First-principles data

aluminum nitride in P63mc, no. 186, WZ, [0001] tension, other σ_ij = 0; DFT-r2SCAN; lateral strain in the [2-1-10] direction at 1% elongation -0.2 %; lateral strain in the [2-1-10] direction at 2.5% elongation -0.4 %; lateral strain in the [2-1-10] direction at 5% elongation -0.8 %; lateral strain in the [2-1-10] direction at 7.5% elongation -1.0 %; lateral strain in the [2-1-10] direction at 10% elongation -1.2 %; lateral strain in the [2-1-10] direction at 12.5% elongation -1.3 %